Simulation summary

We ran GGA-PBEsol on Hf6GaSb2 (space group P-62m) (remark: without LO-TO splitting) and found that its highest zone-center phonon is 274 cm⁻¹.
We ran PET-MAD-S 1.6 (machine-learned potential) on tetragonal Nb$_3$Ru$_4$Al (space group P4/mmm) (remark: without LO-TO splitting) and found that its highest zone-center phonon is 348 cm⁻¹.
We ran rVV10 on triclinic BiTeSe$_4$ (space group P$\bar{1}$) (remark: without LO-TO splitting) and found that its highest zone-center phonon is 189 cm⁻¹.
When trigonal MgCd$_2$SSe$_2$ (space group P3m1) is calculated with PET-OMat-S (machine-learned potential) (remark: without LO-TO splitting), the highest zone-center phonon is 261 cm⁻¹.
We ran GGA-PBEsol on trigonal K$_2$CuCoH$_6$ (space group P$\bar{3}$m1) (remark: without LO-TO splitting) and found that its highest zone-center phonon is 1716 cm⁻¹.
We ran PET-MAD-S 1.6 (machine-learned potential) on Ag4Zn5Al (space group P4/mmm) (remark: without LO-TO splitting) and found that its highest zone-center phonon is 235 cm⁻¹.
We ran MACE-MPA-0 (machine-learned potential) on monoclinic Ba$_2$Ir$_3$O$_8$ (space group C2/m) (remark: without LO-TO splitting) and found that its highest zone-center phonon is 542 cm⁻¹.
We ran GGA-PBEsol on monoclinic CdZn$_3$S$_3$Te (space group Cm) (remark: without LO-TO splitting) and found that its highest zone-center phonon is 302 cm⁻¹.
When orthorhombic Ca$_2$SnTe$_3$ (space group Immm) is calculated with GGA-PBEsol (remark: without LO-TO splitting), the highest zone-center phonon is 179 cm⁻¹.
When hexagonal Sc$_3$RhPd$_2$Ga$_3$ (space group P$\bar{6}$2m) is calculated with SevenNet-0 (machine-learned potential) (remark: without LO-TO splitting), the highest zone-center phonon is 198 cm⁻¹.
When rhombohedral SrCa$_8$Bi$_6$ (space group R$\bar{3}$) is calculated with GGA-PBEsol (remark: without LO-TO splitting), the highest zone-center phonon is 194 cm⁻¹.
When TaNb2Si2 (space group P4/mbm) is calculated with GGA-PBEsol (remark: without LO-TO splitting), the highest zone-center phonon is 474 cm⁻¹.